Simulation summary

CdSn2ZnO4 (P4mm), P = 2 GPa by r2SCAN+rVV10 => mean atomic volume 14 Å³/atom
W2MoO9 (Cmmm), +1% isotropic strain within the (001) plane by PET-MAD-S 1.6 (machine-learned potential) => mean atomic volume 15 Å³/atom
Mn3Ga (Pm-3n), uniaxial strain ε = +1% along [111] by DFT (r2SCAN) (remark: doubtful) => mean atomic volume 15 Å³/atom
BiRuFe2O6 (R3) by WC (remark: doubtful: it includes the strain energy of another functional's geometry) => E_f -1.1 eV per atom